Simulation summary

PBE gives ordered Ba₀.₅Sr₀.₅HfO₃ (space group P4/mmm, No. 123) (-0.8% isotropic strain within the (110) plane) an electron effective mass m* of 0.45 m₀.